Computed values

HSE run on SrMgIrO6 (P312), (11-20) surface, 10.4 Å film finished: E_vac − E_CBM = 5.37 eV
LDA run on AuNbS₃ (P2₁/m), free-standing 2D crystal, 2-layer stack finished: E_vac − E_CBM = 5.70 eV
HSE run on Cs₂NaVO₄(010) slab (P2₁/m), 15.3 Å thick finished: E_vac − E_CBM = 1.10 eV
HSE06+D3(BJ) run on NdBr₃ (neodymium bromide) (Cmcm), free-standing 2D crystal, 1L finished: E_vac − E_CBM = 4.83 eV
TASK run on SrBe₂PAs(100) slab (I4mm), 3.7 Å thick (remark: doubtful: the cells may differ in a second way, such as a distortion that only some of them made, so their differences needn't come from the stated change) finished: E_vac − E_CBM = 2.20 eV
HSE03 run on TbH₂O₂Cl(010) slab (P2₁/m), 5.4 Å thick (remark: not the ground state) finished: E_vac − E_CBM = 2.33 eV
GGA-PBEsol run on AlSiP₃(100) slab (Pnma), 8.8 Å thick (remark: doubtful: the cells may differ in a second way, such as a distortion that only some of them made, so their differences needn't come from the stated change) finished: E_vac − E_CBM = 4.58 eV
N12 run on RhSbSe₄ (C2/m), free-standing 2D crystal, 3-layer stack finished: E_vac − E_CBM = 4.51 eV
BLYP run on Bi2SSeI2, Te substituting for I (site 2 of 2) in a sheet, 1 in 12 (remark: doubtful) finished: E_vac − E_CBM = 5.61 eV
GGA-PBEsol run on LiBaP(112̄0) slab (P6̄m2), 13.1 Å thick finished: E_vac − E_CBM = 2.15 eV
HSE06+D3(BJ) run on Zr₂Sn₃S₃Se₇ (Cm), free-standing 2D crystal, 2-layer stack (remark: doubtful: this k-mesh is coarse for a metal) finished: E_vac − E_CBM = 5.92 eV
r²SCAN run on YAgS₂(001) slab (P4̄2₁m), 12.2 Å thick finished: E_vac − E_CBM = 3.37 eV
rVV10 run on CaSb2O4 (C2/m), sheet, 2 layers finished: E_vac − E_CBM = 2.50 eV
r²SCAN run on InGaPSb(100) slab (Pmm2), 6.3 Å thick finished: E_vac − E_CBM = 4.60 eV
rev-vdW-DF2 run on InAlS₂Se (Cmc2₁), free-standing 2D crystal, 2-layer stack finished: E_vac − E_CBM = 5.04 eV
HSE run on SrCoSeO6 (P312), (11-20) surface, 9.7 Å film finished: E_vac − E_CBM = 5.32 eV
r²SCAN run on Li₂TlMnBr₆(100) slab (P1̄), 5.2 Å thick (remark: doubtful: the cells may differ in a second way, such as a distortion that only some of them made, so their differences needn't come from the stated change) finished: E_vac − E_CBM = 5.89 eV
MS-PBEl run on Sr₂ZnNAs(010) slab (P2₁/m), 6.0 Å thick finished: E_vac − E_CBM = 2.52 eV
GGA-PBEsol run on rutile MgF2 (P42/mnm), (110) surface, 13.1 Å film finished: E_vac − E_CBM = 2.98 eV
r²SCAN run on MgCdZnTe3 (Cm), (010) surface, 8.9 Å film finished: E_vac − E_CBM = 3.31 eV
HSE run on LiBeAs(112̄0) slab (P6₃mc), 7.7 Å thick finished: E_vac − E_CBM = 2.82 eV
HISS+SOC run on Pb2SnS3, (100) film, about 8 Å thick ({110} on the underlying cubic axes), with Hg for the outermost Pb finished: E_vac − E_CBM = 4.54 eV
GGA-PBEsol run on KAg₂VO₄(100) slab (I4̄2m), 11.6 Å thick finished: E_vac − E_CBM = 4.21 eV
r²SCAN run on Ba₅Sb₄(001) slab (Cmce), 4.5 Å thick finished: E_vac − E_CBM = 1.81 eV
HSE run on Pb₃CdSeTe₃(010) slab (Amm2), 22.0 Å thick (remark: doubtful: the cell's symmetry or starting geometry may have kept it from a lower structure) finished: E_vac − E_CBM = 4.14 eV
HISS run on AgGaTe₂ (silver gallium telluride) (P2₁/c), (010) surface, 4.1 Å thick finished: E_vac − E_CBM = 3.25 eV
HISS run on CsSnS3, (110) film, about 7 Å thick, with Se for the outermost S finished: E_vac − E_CBM = 2.73 eV
r2SCAN+rVV10 run on rhombohedral bismuth telluride (R3̄m), free-standing 2D crystal, 1L finished: E_vac − E_CBM = 4.34 eV; vs experimental value: Bi2Te3 (R-3m): electron affinity 5.2 eV
HISS+SOC run on In₄AlN₃P₂(112̄0) slab (R3m), 3.7 Å thick (remark: doubtful: this k-mesh is coarse for a metal) finished: E_vac − E_CBM = 3.27 eV
HISS run on BaThSb₂(112̄0) slab (R3̄m), 9.2 Å thick finished: E_vac − E_CBM = 3.06 eV
rVV10 run on In₂Po₅ (C2/m), free-standing 2D crystal, 2-layer stack finished: E_vac − E_CBM = 4.39 eV
GGA-PBEsol run on HfSi₂C₃(100) slab (Imm2), 6.4 Å thick finished: E_vac − E_CBM = 3.47 eV